First-principles data

[rev-vdW-DF2] reaction Ru(acac)2(CO)2* → Ru(CH3C(O)CHC(CH2)O)(acac)(CO)2* + H* on Ru(0001) precovered with 1.9 acac per nm², 1.59 nm² cell, acac: acetylacetonate (remark: this method missed its lab check on clean surfaces' barriers; any barrier to entering the layer is left out): transition-state level on the energy profile, with the gas-phase reactant as zero = -1.99 eV
[r²SCAN+rVV10//rev-vdW-DF2] the reaction MoO2Br2* → MoOBr2* + O* on Mo(110) precovered with 23.2 B per nm², 1.12 nm² cell (remark: the same calculation in rev-vdW-DF2 missed its lab check on clean surfaces' barriers): transition-state level on the energy profile, with the gas-phase reactant as zero = -1.78 eV, change in transition-state energy from the clean surface, with both energies relative to the gas = 3.93 eV